{"formula": "monoclinic NiVO4", "sg": "#15", "case": "neutral v_{O}, under oxygen-rich conditions", "xc": "r²SCAN", "defect formation enthalpy ΔH_f [eV]": 0.9}
{"formula": "Fe2Co13", "sg": "P-1", "case": "neutral Co vacancy, Co-rich", "xc": "r²SCAN", "defect formation enthalpy ΔH_f [eV]": 1.7}
{"formula": "Ti2Si2O7", "sg": "C2/m", "case": "neutral O vacancy, O-rich", "xc": "r2SCAN+U", "defect formation enthalpy ΔH_f [eV]": 5.5}
{"formula": "monoclinic HgSnS", "sg": "#11", "case": "neutral V_{Sn}, under tin-rich conditions", "xc": "r2SCAN+rVV10", "defect formation enthalpy ΔH_f [eV]": 0.9}
{"formula": "Ag2GeO3", "sg": "P212121", "case": "neutral O vacancy, O-rich", "xc": "r²SCAN", "defect formation enthalpy ΔH_f [eV]": 2.1}
{"formula": "trigonal ZrSn2O6", "sg": "#162", "case": "neutral V_{O}, under oxygen-rich conditions", "xc": "r²SCAN", "defect formation enthalpy ΔH_f [eV]": 4.5}
{"formula": "Cd4Te3Se", "sg": "Pmm2", "case": "neutral Cd vacancy, Cd-rich", "xc": "r2SCAN+rVV10", "defect formation enthalpy ΔH_f [eV]": 2.8}
{"formula": "CaMn2Ge2", "sg": "I4/mmm", "case": "neutral Mn vacancy, Mn-rich", "xc": "r²SCAN", "defect formation enthalpy ΔH_f [eV]": 1.4}
{"formula": "trigonal Sn2Sb2Te5", "sg": "#164", "case": "neutral V_{Te}, under tellurium-rich conditions", "xc": "r2SCAN+rVV10", "defect formation enthalpy ΔH_f [eV]": 1.7}
{"formula": "tetragonal Ca2LaGeN", "sg": "#123", "case": "neutral V_{N}, under nitrogen-rich conditions", "xc": "r²SCAN", "defect formation enthalpy ΔH_f [eV]": 3.8}
{"formula": "tetragonal ZnRu2O6", "sg": "#136", "case": "neutral V_{O}, under oxygen-rich conditions", "xc": "r²SCAN", "defect formation enthalpy ΔH_f [eV]": 2.5}
{"formula": "Cu2HgSnTeSe3", "sg": "Cm", "case": "neutral Se vacancy, Se-rich", "xc": "r2SCAN+rVV10", "defect formation enthalpy ΔH_f [eV]": 1.5}
{"formula": "tetragonal NiAs2O4", "sg": "#135", "case": "neutral V_{Ni}, under nickel-rich conditions", "xc": "r2SCAN+U", "defect formation enthalpy ΔH_f [eV]": 4.8}
{"formula": "Sc4Te5S", "sg": "C2/m", "case": "neutral S vacancy, S-rich", "xc": "r2SCAN+rVV10", "defect formation enthalpy ΔH_f [eV]": 4.8}
{"formula": "Tl2BaO2", "sg": "R-3m", "case": "neutral O vacancy, O-rich", "xc": "r2SCAN+rVV10", "defect formation enthalpy ΔH_f [eV]": 4.2}
{"formula": "orthorhombic Cu2HgIn2S5", "sg": "#20", "case": "neutral V_{Cu}, under copper-rich conditions", "xc": "r²SCAN", "defect formation enthalpy ΔH_f [eV]": 0.8}
{"formula": "Sr2MnMoO6", "sg": "P21/c", "case": "neutral O vacancy, O-rich", "xc": "r2SCAN+U", "defect formation enthalpy ΔH_f [eV]": 4.2}
{"formula": "tetragonal GaSn2Bi", "sg": "#122", "case": "neutral V_{Ga}, under gallium-rich conditions", "xc": "r2SCAN+rVV10", "defect formation enthalpy ΔH_f [eV]": 0.9}
{"formula": "cubic Th4Ru7Sb6", "sg": "#229", "case": "neutral V_{Ru}, under ruthenium-rich conditions", "xc": "r2SCAN+rVV10", "defect formation enthalpy ΔH_f [eV]": 0.8}
{"formula": "β-gallium(III) selenide", "case": "neutral V_{Ga}, under gallium-rich conditions", "xc": "r2SCAN+rVV10", "defect formation enthalpy ΔH_f [eV]": 3.3}
{"formula": "orthorhombic Li5Ti7O16", "sg": "#58", "case": "neutral V_{O}, under oxygen-rich conditions", "xc": "r²SCAN", "defect formation enthalpy ΔH_f [eV]": 5.7}
{"formula": "tetragonal AgCuCdSnSe4", "sg": "#82", "case": "neutral V_{Se}, under selenium-rich conditions", "xc": "r2SCAN+rVV10", "defect formation enthalpy ΔH_f [eV]": 1.7}
{"formula": "triclinic Mg4HfN4", "sg": "#2", "case": "neutral V_{N}, under nitrogen-rich conditions", "xc": "r²SCAN", "defect formation enthalpy ΔH_f [eV]": 3.2}
{"formula": "monoclinic Ni2GaS3", "sg": "#9", "case": "neutral V_{S}, under sulfur-rich conditions", "xc": "r²SCAN", "defect formation enthalpy ΔH_f [eV]": 2.5}
{"formula": "K3SbTe3", "sg": "P213", "case": "neutral Sb vacancy, Sb-rich", "xc": "r2SCAN+rVV10", "defect formation enthalpy ΔH_f [eV]": 1.8}
{"formula": "orthorhombic RaSrAuSi3", "sg": "#69", "case": "neutral V_{Au}, under gold-rich conditions", "xc": "r²SCAN", "defect formation enthalpy ΔH_f [eV]": 2.2}
{"formula": "Bi5Fe2O12", "sg": "C2/m", "case": "neutral Fe vacancy, Fe-rich", "xc": "r2SCAN+U", "defect formation enthalpy ΔH_f [eV]": 5.6}
{"formula": "tetragonal Ca2Ge7O16", "sg": "#117", "case": "neutral V_{Ge}, under germanium-rich conditions", "xc": "r²SCAN", "defect formation enthalpy ΔH_f [eV]": 7.8}
{"formula": "TlSe-type thallium indium ditelluride", "case": "neutral V_{In}, under indium-rich conditions", "xc": "r2SCAN+rVV10", "defect formation enthalpy ΔH_f [eV]": 2.8}
{"formula": "tetragonal MgCdZn2S4", "sg": "#82", "case": "neutral V_{Cd}, under cadmium-rich conditions", "xc": "r2SCAN+rVV10", "defect formation enthalpy ΔH_f [eV]": 4.5}
{"formula": "orthorhombic Sr2Ag2Al", "sg": "#43", "case": "neutral V_{Sr}, under strontium-rich conditions", "xc": "r²SCAN", "defect formation enthalpy ΔH_f [eV]": 1.6}
{"formula": "tetragonal CuInSiTe4", "sg": "#82", "case": "neutral V_{Cu}, under copper-rich conditions", "xc": "r2SCAN+rVV10", "defect formation enthalpy ΔH_f [eV]": 0.5}